Crystal  Symmetry  Theory  Result
RhPtCu  P3m1  r²SCAN  Re(ε) at 633 nm -19; ε″(633 nm) 23
Sr3Al2Si3  Cmcm  r²SCAN  (ρλ)_max (worst transport axis) 49.8 ×10⁻¹⁶ Ω m²
Pt6CuGa2  P42/mnm  r²SCAN  shortest Pt–Cu bond length 2.56 Å; shortest Pt–Ga bond length 2.59 Å
GaRhTaO6  P42nm  r²SCAN  shortest Ga–O bond length 1.95 Å; shortest Ta–O bond length 1.95 Å; shortest Rh–O bond length 1.97 Å
Mg14VSn  Amm2  r²SCAN  E_f 0.01 eV/atom
AuSbSe  Cm  r²SCAN+rVV10  elastic stiffness constant C44 48.9 GPa; elastic stiffness constant C55 25.2 GPa; elastic stiffness constant C66 16.7 GPa; elastic stiffness constant C15 10.2 GPa; elastic stiffness constant C25 -18.1 GPa; elastic stiffness constant C35 -5.9 GPa
ZrNb2Ge  Cmcm  r²SCAN  incompressibility 157 GPa
PdAg2Au3  Fddd  r²SCAN  imaginary part of the dielectric constant due to interband transitions at 0.5 eV 74; imaginary part of the dielectric constant due to interband transitions at 0.75 eV 21; imaginary part of the dielectric constant due to interband transitions at 1 eV 9.3; imaginary part of the dielectric constant due to interband transitions at 1.25 eV 8.1; imaginary part of the dielectric constant due to interband transitions at 1.5 eV 10; imaginary part of the dielectric constant due to interband transitions at 2 eV 10
W2CoP3  C2/m  r²SCAN  density of states at the Fermi level 0.42 per eV per atom
Rb2PbSi2O7  C2/c  r²SCAN  E above hull 9 meV per atom; E_coh 5.09 eV/atom; ρ_calc 5.24 g/cm^3; formation energy with SOC -2.273 eV/atom
C4H10Cu2I2N2  C2/c  HSE06  computed E_gap 3.80 eV
Cs2PdC2  P-3m1  r²SCAN shifted to the HSE06 gap  computed E_onset − E_g 0.02 eV; threshold energy for direct absorption of 10 per micrometer 2.64 eV; α at 589 nm (direct transitions only) 0.00 per μm; maximum theoretical PV efficiency for a 0.5-micrometer-thick absorber (direct absorption only) 10.5 %
C15H10F6S2  P-1  HSE06  computed E_gap 3.67 eV
ZnPtTeO6  P-31c  r²SCAN  principal EFG component V_zz at the Zn site -0.42 ×10²¹ V/m²; EFG asymmetry (Zn) 0.00; Zn quadrupolar coupling constant C_Q (absolute value) 1.25 MHz; highest pure quadrupole resonance frequency of zinc 0.374 MHz; principal EFG component V_zz at the Te site 7.14 ×10²¹ V/m²; EFG asymmetry (Te) 0.00
Pa6NpN12  R-3  r²SCAN shifted to the HSE06 gap  ordinary index n_o at 589 nm (E ⊥ c) 3.19; c-axis refractive index at 589 nm 3.10
BaIrSn2Ge  I4mm  r²SCAN  width of the photon-energy range with hyperbolic dispersion 0.00 eV; mean interband ε″ (800–2500 nm) 32